SCAN predicts that K3NbO2SeS (No. 8) (remark: doubtful: it includes the strain energy of another functional's geometry) has an energy of mixing from K3NbO2S2 and K3NbO2Se2 in the Fmm2 structure of -0.075 meV/atom.